* HfH₂Te in R3̄m, rhombohedral, (0001) face: r2SCAN+rVV10 ionization energy 4.82 eV
* Bi₂Ge₂S₅ in Pnma, orthorhombic, (100) face: r2SCAN+rVV10 ionization energy 5.31 eV
* Au2InGaO4 in P-3m1, (10-10) surface: r2SCAN ionization energy 5.17 eV
* Sr₂Zn₃P₂O₁₄Te₂ in P2₁/c, monoclinic, (010) face: r2SCAN ionization energy 6.13 eV
* Ag₂Sr₅O₈ in I4/mmm, tetragonal, (101) face: r2SCAN ionization energy 5.02 eV
* calcium orthogermanate in Pnma, orthorhombic, (100) face: r2SCAN ionization energy 4.79 eV
* Ta₂ThO₇ in Imma, orthorhombic, (110) face: r2SCAN+rVV10 ionization energy 7.05 eV
* Hf2TiO6 in Pbcn, (311) surface: r2SCAN ionization energy 7.04 eV
* BiCuPtS3 in P212121, (001) surface: r2SCAN ionization energy 5.13 eV
* Gd3ScO6 in Cmc21, (110) surface: r2SCAN+rVV10 ionization energy 5.34 eV
* MgLa₂GeO₆ in R3̄, rhombohedral, (101̄4) face: r2SCAN ionization energy 6.32 eV
* ZnHgCa₂S₄ in I4̄2m, tetragonal, (101) face: r2SCAN ionization energy 5.75 eV
* Ag₃SmSe₃ in R3̄, rhombohedral, (0001) face: r2SCAN (remark: 4f levels left out) ionization energy 5.68 eV
* ZnRa₃O₄ in R3̄c, rhombohedral, (0001) face: r2SCAN ionization energy 3.00 eV
* Ba2TiSi2O8 in P4bm, (100) surface: r2SCAN ionization energy 5.90 eV
* ScSbSe3 in P21/m, (001) surface: r2SCAN+D4 ionization energy 5.47 eV
* cubic tin(II) telluride, (100) face: r2SCAN+rVV10 ionization energy 4.15 eV
* CaPb2O3 in Pnma, (010) surface: r2SCAN+rVV10 ionization energy 4.90 eV
* O3-lithium chromium oxide, (0001) face: r2SCAN+U ionization energy 2.75 eV
* ScAsTe in Pnma, (101) surface: r2SCAN+rVV10 ionization energy 4.44 eV
* dolomite (calcium magnesium carbonate), (101̄4) face: r2SCAN ionization energy 6.61 eV
* Sr₂SiS₄ in P2₁/m, monoclinic, (101̄) face: r2SCAN ionization energy 4.74 eV
* calcium pyroniobate in Cmcm, orthorhombic, (010) face: r2SCAN ionization energy 5.93 eV
* Al₂Se₂S in Imm2, orthorhombic, (130) face: r2SCAN ionization energy 6.64 eV
* In2GeSe in I-42d, (110) surface: r2SCAN ionization energy 4.97 eV
* Sr5Ge2N6 in C2/c, (11-2) surface: r2SCAN ionization energy 2.95 eV
* ZrPb₂S₄ in Pbam, orthorhombic, (010) face: r2SCAN ionization energy 5.33 eV
* Cs₂SiS₃ in C2/m, monoclinic, (111̄) face: r2SCAN+rVV10 ionization energy 4.28 eV
* Al₄Ga₂O₉ in C2/m, monoclinic, (100) face: r2SCAN ionization energy 7.10 eV
* GaZnBaF₇ in P2₁/c, monoclinic, (102̄) face: r2SCAN ionization energy 8.76 eV
* Ti3O3N2 in Cmcm, (110) surface: r2SCAN ionization energy 6.29 eV
* Y₂CaSe₂S₂ in P2/m, monoclinic, (111) face: r2SCAN+rVV10 ionization energy 5.52 eV